First-principles data

Mg5Pt2 (C2/c), (001) surface, 3.7 Å thick by r2SCAN+D3(BJ)+SOC -> E_vac − EF 2.9 eV
Mg4La2PtCu (Amm2), (010) surface, 4.3 Å thick by PBEsol -> E_vac − EF 2.9 eV
AuZn5 (P21/m), (001) surface, 11.3 Å film by optB88-vdW -> E_vac − EF 4.1 eV
BaMg (P4/mmm), (101) surface, 12.1 Å thick by HSE06 -> E_vac − EF 2.5 eV
MnNi5 (Cmmm), (100) surface, 7.0 Å thick by r2SCAN -> E_vac − EF 4.6 eV
Zr3Au3Cu2 (P-62m), (10-10) surface, 5.9 Å thick by PBEsol -> E_vac − EF 3.9 eV
ScRu4Sn6 (I-42m), (001) surface, 4.9 Å thick by r2SCAN+D3(BJ) -> E_vac − EF 4.6 eV
NaCl-type thorium monocarbide, (001) surface, 10.6 Å thick by r2SCAN+SOC -> E_vac − EF 2.8 eV
NbW4S5Se5, Br dopant on a Se site (Br_Se) (site 1 of 5) in a sheet, 1 out of 10 by HSE06 (remark: doubtful) -> E_vac − EF 5.5 eV
TiSiC2 (P-4m2), (100) surface, 4.8 Å thick by MS-PBEl -> E_vac − EF 4.2 eV
Hf5Ru4Co (P4/mmm), (101) surface, 12.5 Å thick by LDA -> E_vac − EF 3.9 eV
Y5S6 (C2/m), (010) surface, 17.3 Å film by HSE06 -> E_vac − EF 2.7 eV
Ca3Rh (Pnma), (100) surface, 7.6 Å thick by r2SCAN -> E_vac − EF 2.7 eV
TlSbO4 (Cmmm), (100) surface, 13.7 Å thick by PBEsol -> E_vac − EF 7.2 eV
Be2Ru (P63/mmc), (10-10) surface, 3.7 Å film by LDA -> E_vac − EF 4.8 eV
Ti2GaC MAX phase (P63/mmc), (10-10) surface, 13.2 Å film by PBEsol -> E_vac − EF 3.8 eV
SrRhNiSb2 (P4/nmm), (100) surface, 4.5 Å thick by PBEsol (remark: doubtful: the k-mesh, or the interpolation on it, may be too coarse) -> E_vac − EF 3.9 eV
NbCoTe2 (Cmce), isolated sheet, 2-layer slab by rVV10 -> E_vac − EF 4.6 eV
Ni2AuCu (P4mm), (110) surface, 3.8 Å thick by PBEsol -> E_vac − EF 5.2 eV
MoPt2 (Immm), (100) surface, 8.2 Å thick by vdW-DF3-opt1 -> E_vac − EF 5.2 eV
Hf4Se (I-42d), (100) surface, 8.2 Å thick by PBEsol -> E_vac − EF 3.3 eV
TiMoSe4, As substituting for Se (next to 1 Mo and 2 Ti) in a sheet, 4.17% As by r2SCAN -> E_vac − EF 5.7 eV
MnRuNiGa (F-43m), (110) surface, 8.3 Å thick by mBEEF -> E_vac − EF 4.6 eV
Ca6AuAg (I4/mmm), (100) surface, 7.8 Å thick by optB88-vdW -> E_vac − EF 2.9 eV
Sc2InN (P63/mmc), (10-10) surface, 14.0 Å thick by r2SCAN+SOC -> E_vac − EF 3.4 eV
Fe6SiGe2 (P-62m), (10-10) surface, 11.2 Å thick by PBEsol -> E_vac − EF 4.7 eV
Nb3Mo2Ru, (010) thin film, thickness ≈ 14 Å, indexed as {110} in the underlying cubic cell by LDA -> E_vac − EF 4.6 eV
TaAl (I41/amd), (110) surface, 11.1 Å film by r2SCAN+SOC -> E_vac − EF 4.1 eV
CoCu4, (0001) film, about 10 Å thick ({111} on the underlying cubic axes), with Ru for the outermost Cu by rVV10+SOC -> E_vac − EF 5.7 eV
LaYBi (I4/mmm), (001) surface, 8.9 Å thick by r2SCAN -> E_vac − EF 2.6 eV
NbPt2 (I4/mmm), (110) surface, 4.8 Å thick by r2SCAN+rVV10+SOC -> E_vac − EF 4.8 eV
Ca3Cu4Ga4 (I-43m), (001) surface, 11.1 Å thick by LDA -> E_vac − EF 4.4 eV